diffusion of the pair of substitutional Cl and a vacancy on Al sites along the Σ5 (310)[001] symmetric tilt grain boundary in θ-CuAl2 by DFT (PBEsol) (remark: not checked against measurements) -> segregation energy from the same defect in bulk CuAl2 (negative if bound) -1.49 eV